Compound, Case, Method, Remark, Result
amorphous HfO2 with 6.7 OH per nm², "surface O atom (bonded to 2 Hf, and to Mo of the adsorbate; 1.7 Å below the adsorbate-free surface's top heavy atom) beside intact adsorbed MoOCl4, coverage 0.84 per nm²", PBEsol ΔSCF on r²SCAN+rVV10 geometries, "its lab check passed, but had no case like this; one small patch, and a learned potential made the glass; at best metastable, as a reacted form is lower; a bond of the surface opens", "O 1s core ionization energy (relative to the vacuum level of the surface with no adsorbate, calibrated using one experimental peak) 535.77 eV; XPS chemical shift of O 1s from the substrate component 1.26 eV"
amorphous Al₂O₃ film on amorphous InGaZnO₄, mean line of the regular O atoms inside the amorphous Al2O3 in a stack, HSE06 ΔSCF, one small model of the interface; the band offset between the layers probably has the wrong sign, O 1s core level to amorphous InGaZnO₄ VBM energy separation (calibrated to one measured peak) 528.22 eV
clean Mo(110) surface, "O atom (in C4H10AlO; bonded to C and Al, and to 2 Mo of the surface) of reacted AlMe2(OiPr) (split into C4H10AlO (on Mo) and CH3 (on Mo)), at a coverage of 0.89/nm²", RPBE ΔSCF on r²SCAN+rVV10 geometries, "its lab check passed, but had no case like this; other products may be lower", "O 1s BE (vs. E_F, one-point calibration to experiment) 532.06 eV"
α-cristobalite SiO₂(101) surface with 4.9 single silanol groups per nm², "surface O atom (bonded to Si, and to Ta of the adsorbate; 0.3 Å below the adsorbate-free surface's top heavy atom) beside the adsorbed product of the step O-H* + TaCl5 → O-TaCl4* + HCl, at a coverage of 0.61/nm²", PBEsol ΔSCF on r²SCAN+rVV10 geometries, "its lab check passed, but had no case like this; the product may have lower forms", "O 1s core ionization energy (relative to the vacuum level of the surface with no adsorbate, calibrated using one experimental peak) 537.44 eV; XPS chemical shift of O 1s from the substrate component -0.50 eV"
hydroxylated α-Al₂O₃(0001) termination with 15.3 μ-OH/nm², "surface O atom (bonded to 2 Al, and to Si of the adsorbate; accepting an H bond from O; 0.2 Å above the adsorbate-free surface's top heavy atom) beside the adsorbed product of the step O-H* + SiHCl3 → O-SiHCl2* + HCl, at a coverage of 0.73/nm²", PBEsol ΔSCF on r²SCAN+rVV10 geometries, "its lab check passed, but had no case like this; the product may have lower forms", "O 1s core ionization energy (relative to the vacuum level of the surface with no adsorbate, calibrated using one experimental peak) 535.46 eV; XPS chemical shift of O 1s from the substrate component 1.11 eV"
"Si(100)-2×1 surface saturated with H–Si–Si–OH dimers, all oriented the same way within a row", surface O atom (bonded to H and Si; level with the surface's top heavy atom; one of 4 alike), r²SCAN ΔSCF on r²SCAN+rVV10 geometries, -, "O 1s CEBE (vs. vacuum, calibrated to one measured line) 536.60 eV"
"hydroxylated monoclinic ZrO2(-111), with 4.5 bridging OH per nm²", "surface O atom (bonded to 3 Zr, and to Zr of the adsorbate; 0.9 Å below the adsorbate-free surface's top heavy atom) beside the adsorbed product of the step O-Zr(NMe2)3* + O3 → O-Zr(NMe2)2(NMeCH2-OOOH)* (earlier: Zr(NMe2)4 binds at O-H and loses NMe2 as HNMe2), coverage 0.75 per nm²", HSE06 ΔSCF on r²SCAN+rVV10 geometries, "its lab check passed, but had no case like this; the product may have lower forms", "O 1s core ionization energy (relative to the vacuum level of the surface with no adsorbate, calibrated using one experimental peak) 534.60 eV; XPS chemical shift of O 1s from the substrate component -0.04 eV"
a-InGaZnO₄ (6.9 OH/nm²), "O atom (bonded to O and Ga of the surface) of adsorbed atomic O, at a coverage of 0.86/nm²", PBEsol ΔSCF on r²SCAN+rVV10 geometries, "its lab check passed, but had no case like this; one small patch, and a learned potential made the glass; the surface is metastable, as it has a lower form; a bond of the surface opens; less sure, as electrons probably drifted into a level that the hole pulls down", "O 1s core ionization energy (relative to the vacuum level of the surface with no adsorbate, calibrated using one experimental peak) 536.35 eV; XPS chemical shift of O 1s from the substrate component 1.70 eV"
"bare CoSi2(111), ending in a Si-Co-Si trilayer", "O atom (in OH; bonded to H, and to Si and Co of the surface) of reacted CF3COOH (split into OH (on Co and Si) and C2F3O (on Co and Si)), coverage 0.91 per nm²", PBEsol ΔSCF on r²SCAN+rVV10 geometries, "its lab check passed, but had no case like this; other products may be lower", "O 1s BE (vs. E_F, one-point calibration to experiment) 532.05 eV"
Ir(111)-(2×2) with 0.25 ML of O in fcc sites, "surface O atom (bonded to Ir, and to C of the adsorbate; 0.8 Å above the adsorbate-free surface's top heavy atom) beside intact adsorbed benzene, at a coverage of 0.98/nm²", RPBE ΔSCF on r²SCAN+rVV10 geometries, "its lab check passed, but had no case like this; a bond of the surface opens", "O 1s BE (vs. E_F, one-point calibration to experiment) 529.71 eV"
bare MgO(100) surface, "surface O atom (bonded to 5 Mg, and to C of the adsorbate; 0.3 Å above the adsorbate-free surface's top heavy atom) beside intact adsorbed HCOOH, at a coverage of 0.71/nm²", PBEsol ΔSCF on r²SCAN+rVV10 geometries, "at best metastable, as a reacted form is lower", "O 1s core ionization energy (relative to the vacuum level of the surface with no adsorbate, calibrated using one experimental peak) 535.82 eV; XPS chemical shift of O 1s from the substrate component 1.78 eV"
"(111) face of TiN with a full O adlayer, one-third H-capped, occupying the positions of the missing next N layer", "surface O atom (bonded to 3 Ti, and to Al of the adsorbate; level with the adsorbate-free surface's top heavy atom) beside intact adsorbed AlEt3, at a coverage of 1.08/nm²", RPBE ΔSCF on r²SCAN+rVV10 geometries, "its lab check passed, but had no case like this; an idealized termination", "O 1s BE (vs. E_F, one-point calibration to experiment) 530.73 eV"
"bare NiSi(010), in the setting Pnma, whose b is the shortest axis", "O atom (bonded to H and O) of intact adsorbed H2O2, coverage 0.89 per nm²", r²SCAN ΔSCF on r²SCAN+rVV10 geometries, "its lab check passed, but had no case like this; the thin slab distorts; the surface is metastable, as it has a lower form; at best metastable, as a reacted form is lower", "O 1s BE (vs. E_F, one-point calibration to experiment) 531.75 eV"
C-type (bixbyite) Y₂O₃(111) without adsorbates, surface O atom (bonded to 4 Y; 1.6 Å below the surface's top heavy atom; one of 12 alike), r²SCAN ΔSCF on r²SCAN+rVV10 geometries, "its lab check passed, but had no case like this", "O 1s CEBE (vs. vacuum, calibrated to one measured line) 533.54 eV; XPS chemical shift of O 1s from the substrate component -0.27 eV; O 1s CLS in the initial-state approximation, relative to the substrate peak -0.34 eV; final-state relaxation term in BE(O 1s) − BE(substrate O 1s) 0.07 eV"
Si₀.₅Ge₀.₅(100)-(2×1) slab whose dimer atoms each carry one H, "O atom (in CH3O2; bonded to C, and to Si of the surface) of reacted HCOOH (turned into CH3O2 (with H from the slab, on Si)), at a coverage of 0.82/nm²", r²SCAN ΔSCF on r²SCAN+rVV10 geometries, one random arrangement of the alloy; other products may be lower, "O 1s core ionization energy (relative to the vacuum level of the surface with no adsorbate, calibrated using one experimental peak) 536.33 eV"
(0001) face of ruthenium with 25% of its hcp hollows filled by oxygen in a 2×2 superstructure, "surface O atom (bonded to 3 Ru, and to Al of the adsorbate; 0.1 Å above the adsorbate-free surface's top heavy atom) beside intact adsorbed AlCl3, at a coverage of 0.99/nm²", r²SCAN ΔSCF on r²SCAN+rVV10 geometries, "its lab check passed, but had no case like this", "O 1s BE (vs. E_F, one-point calibration to experiment) 530.77 eV"
monoclinic ZrO2(010) between TiN(001) electrodes with 5.5 more O per nm², "O atom (bonded to 1 H at 0.97 Å, 1 Ti at 2.06 Å and 1 Zr at 2.12 Å; bonded to the added H; 1.9 Å into the monoclinic ZrO2(010) from the electrode's outer plane) at interstitial H (2.0 Å into the monoclinic ZrO2(010) from the electrode's outer plane) in a stack", r²SCAN ΔSCF, atoms' shifts narrowly missed their lab check; one small model of the interface; the oxide's binding energies are probably too high, "O 1s BE (vs. E_F, calibrated to one measured line) 531.73 eV"